- ZnRb2Ge (Cmcm, No. 63): PBEsol formation enthalpy -0.09 eV atom⁻¹
- AlNi8 (I4/mmm, No. 139), neutral interstitial nitrogen, 27-atom cell, Ni-rich: SevenNet-0 (machine-learned potential) defect formation enthalpy ΔH_f 0.95 eV
- caesium lead iodide (CsPbI3) (Cmcm, No. 63): r2SCAN unit cell dimension a 4.783 Å, lattice parameter b 15.84 Å, lattice constant c 12.41 Å, theoretical density 5.092 g/cc, mean nearest-neighbour (NN) spacing 3.375 Å, average distance from I to its 2 nearest neighbors 3.255 Å
- Sc2SbSe (Pmmn, No. 59), (001) facet, 6.9 Å film: r2SCAN mean nearest-neighbour (NN) spacing 2.779 Å, slab thickness between the outermost nuclei 5.854 Å, shortest interatomic distance 2.747 Å
- AlGa2N3 (C2221, No. 20), neutral gallium on the aluminum site, 48-atom cell, from the pure elements: OFR2 (remark: doubtful: it includes the strain energy of another functional's geometry) defect formation enthalpy ΔH_f 1.75 eV
- Ga6Cu3La2 (P31m, No. 157), neutral copper on the gallium site (3-fold site), 33-atom cell: PBEsol average DOS within approximately ±0.4 eV of the Fermi level 0.529 states/eV per atom
- HfH2Se2 (C2/m, No. 12), (010) facet, 11.4 Å film: r2SCAN ionization potential (IP) 5.91 eV
- LaAgZn2 (Fm-3m), (110) surface, 4.8 Å film: r2SCAN mean nearest-neighbour (NN) spacing 2.818 Å, slab thickness between the outermost nuclei 2.783 Å, shortest interatomic distance 2.734 Å
- Ir3Pt (I4/mmm), neutral C interstitial, 32-atom cell: PBEsol average DOS within approximately ±0.4 eV of the Fermi level 1.064 states/eV per atom
- CaAsSe3 (P1, No. 1), antimony-for-selenium substitution (site 4 of 6), 1 in 18: r2SCAN unit cell dimension a 5.935 Å, lattice parameter b 5.832 Å, lattice constant c 8.478 Å, mean distance between the dopant and its 6 nearest neighbours 3.100 Å, ΔV/V (per-atom volumes) -0.669 %
- calcium silicon nitride (CaSiN2) (I-42d, No. 122): MS1 average electron effective mass 1.27 m0
- PbCdO3 (R-3, No. 148), (0001) facet, 10.0 Å film: PBEsol ionization potential (IP) 6.61 eV
- Ru4Ca4BC3 (I4mm, No. 107): HISS computed band gap E_g 0.00 eV
- Ga2LuCeO6 (R32, No. 155): SevenNet-l3i5 (machine-learned potential) formation enthalpy -2.59 eV atom⁻¹
- BiLaCs2Se4 (P2/m, No. 10): r2SCAN bulk modulus K 34 GPa
- SnNiPdZr (F-43m, No. 216), neutral nickel on the tin site, 32-atom cell, from the pure elements: HSE06 (remark: doubtful: it includes the strain energy of another functional's geometry) defect formation enthalpy ΔH_f 2.06 eV